First-principles data

Compound  Symmetry  System  Functional  Remark  Electron affinity χ [eV]
Mg$_{2}$CaS$_{3}$(11$\bar{2}$0) surface  P$\bar{3}$m1, No. 164  9.4 Å thick  DFT-HSE06  -  2.43
NaLiSeO4  I-4  (100) surface, 7.9 Å film  HSEsol  -  2.85
SnAlO$_{3}$(10$\bar{1}$1) surface  P$\bar{3}$1m, No. 162  10.8 Å thick  DFT (LDA)  -  5.81
CsCl2  C2/m  (010) surface, 4.7 Å film  DFT-HSE06  -  3.33
Au$_{2}$Cs$_{3}$Br(110) surface  P4/mmm, No. 123  8.9 Å thick  r2SCAN+D3(BJ)  -  1.83
BaZrF6  Cmme  (110) surface, 15.8 Å film  DFT-PBEsol  -  2.10
Zn$_{2}$BeMgO$_{4}$(100) surface  I$\bar{4}$2m, No. 121  6.6 Å thick  DFT-PBEsol  -  5.70
NiCs$_{2}$H$_{4}$(100) surface  I4/mmm, No. 139  6.1 Å thick  DFT-HSE06  -  1.05
AuRa$_{2}$O$_{3}$(010) surface  Immm, No. 71  8.9 Å thick  DFT-HSE06  -  1.30
SbGaS$_{2}$Te(010) surface  Cc, No. 9  9.3 Å thick  DFT-PBEsol  -  4.69
CeYbSe$_{3}$(100) surface  Cmcm, No. 63  4.0 Å thick  DFT-PBEsol  doubtful: the smearing may have much effect on the result  4.88
MgCd3Zn2S6  P31m  (10-10) surface, 12.0 Å film  vdW-DF-cx  -  3.96
HgCaSrAs$_{2}$(010) surface  Cmc2$_{1}$, No. 36  17.0 Å thick  DFT-r2SCAN  -  2.26
CaBa$_{2}$F$_{6}$(010) surface  Immm, No. 71  5.9 Å thick  HISS  -  1.78
Cd$_{3}$MgSTe$_{3}$(11$\bar{2}$0) surface  R3m, No. 160  8.9 Å thick  DFT-r2SCAN  -  3.77
ZnTiO$_{3}$ (zinc metatitanate)  Cmc2$_{1}$, No. 36  (110) surface plane, 11.8 Å thick  DFT-HSE06  -  3.64